crystal; case; method; remark; lower bound on log₁₀(r_TiN(100)/r_SiO2) at 150 °C; lower bound on log₁₀(r_TiN(100)/r_SiO2) at 250 °C; lower bound on log₁₀(r_TiN(100)/r_SiO2) at 350 °C; upper-bound log10 uptake-rate ratio TiN(100)/SiO2 at 150 °C; upper-bound log10 uptake-rate ratio TiN(100)/SiO2 at 250 °C; upper-bound log10 uptake-rate ratio TiN(100)/SiO2 at 350 °C
bare TiN(100) surface versus an amorphous SiO2 surface with 4.1 OH per nm²; "initial uptake of bis(ethylbenzene)molybdenum after the inhibitor pyridine (100 Pa; a full layer wherever it stays), p_precursor = 10 Pa"; transition-state theory on rev-vdW-DF2//r2SCAN+rVV10 (no better than guessing on published processes); "this method missed its lab check on sticking probabilities; first steps on ideal surfaces, not a film's selectivity; one patch of a glass that a learned potential made; the limits are for a further step that takes 1 s or no time; the slab has a lower form; this approach missed its lab check on selectivity; uptake on SiO2 is rough; uptake on TiN(100) is rough"; -23.0; -18.6; -15.6; -20.7; -14.1; -9.6